Calculations on In3Zn2La2 (space group Cmcm) with r²SCAN yield a shortest Zn–In bond length of 2.66 angstrom and a shortest La–In bond length of 3.32 angstrom.
Calculations on CuCr(NH3)4O4 (space group C2/c) with r2SCAN+U+rVV10 yield a shortest N–H bond length of 1.02 angstrom, a shortest Cr–O bond length of 1.64 angstrom and a shortest Cu–N bond length of 2.01 angstrom.
Calculations on MnNa2Cl6 (space group R-3) with r2SCAN+U+rVV10 yield a shortest Mn–Cl bond length of 2.30 angstrom and a shortest Na–Cl bond length of 2.76 angstrom.
With r²SCAN, we obtain for PbRhCeH2 (space group P6_3/mmc) a shortest Rh–H bond length of 1.69 angstrom, a shortest Pb–H bond length of 2.47 angstrom and a shortest Ce–H bond length of 2.73 angstrom.
With r²SCAN, we obtain for GeF3 (space group R-3) a shortest Ge–F bond length of 1.81 angstrom.
With r²SCAN, we obtain for BaPd(NO2)4·H2O (space group P2_1/c) a shortest H–O bond length of 0.96 angstrom, a shortest N–O bond length of 1.22 angstrom, a shortest Pd–N bond length of 2.03 angstrom and a shortest Ba–O bond length of 2.72 angstrom.
With r²SCAN, we obtain for VMo5 (space group Cmmm) a smallest molybdenum–molybdenum separation d_min of 2.70 angstrom and a shortest V–Mo bond length of 2.70 angstrom.
With r²SCAN, we obtain for CrCuNaS3 (space group P2_1/m) a shortest Cu–S bond length of 2.22 angstrom, a shortest Cr–S bond length of 2.40 angstrom and a shortest Na–S bond length of 2.87 angstrom.
Calculations on ULa3Rb4Te8 (space group R-3m) with r2SCAN+rVV10 yield a shortest U–Te bond length of 3.21 angstrom, a shortest La–Te bond length of 3.24 angstrom and a shortest Rb–Te bond length of 3.64 angstrom.
With r²SCAN, we obtain for AgCa2 (space group C2/m) a smallest silver–silver separation d_min of 2.86 angstrom and a shortest Ca–Ag bond length of 3.08 angstrom.
With r²SCAN, we obtain for Mn6N (space group C2/m) a shortest Mn–N bond length of 1.95 angstrom.
With r2SCAN+rVV10, we obtain for NpLa2Rb3Te6 (space group C2/m) a shortest Np–Te bond length of 3.19 angstrom, a shortest La–Te bond length of 3.24 angstrom and a shortest Rb–Te bond length of 3.63 angstrom.
With r2SCAN+rVV10, we obtain for MnCd3S4 (space group P-43m) a shortest Mn–S bond length of 2.41 angstrom and a shortest Cd–S bond length of 2.53 angstrom.
Calculations on Bi2FePd3O8 (space group P-1) with r2SCAN+U yield a shortest Pd–O bond length of 1.97 angstrom, a shortest Fe–O bond length of 1.99 angstrom and a shortest Bi–O bond length of 2.26 angstrom.
With r²SCAN, we obtain for La5O10Te2Br3 (space group C2/m) a shortest Te–O bond length of 1.85 angstrom, a shortest La–O bond length of 2.33 angstrom and a shortest La–Br bond length of 3.24 angstrom.
Calculations on Cr3InSe3 (space group P6_3/m) with r²SCAN yield a shortest Cr–Se bond length of 2.54 angstrom and a shortest In–Se bond length of 3.42 angstrom.